Simulation summary

According to DD-PBE0 on HSE06 geometries, Ca on Al's site next to Mg on Al's site in wurtzite AlN [P63mc] (charge +1, spin 3/2, about Cs symmetry, nucleus: N with 3 Al at 1.90 to 1.95 Å and 1 Ca at 2.23 Å, 3.76 Å from the atom with the most spin, mean of 2 alike) (remark: a state with opposed spins is lower; the ground state is unsure) has an isotropic hyperfine parameter A_iso of ¹⁴N of 7.33 MHz, a dipolar hyperfine coupling T of ¹⁴N (A∥ = A_iso + 2T) of 11.8 MHz, a CQ(¹⁴N) of 5.24 MHz and a local spin population from Voronoi analysis of 0.746 electrons.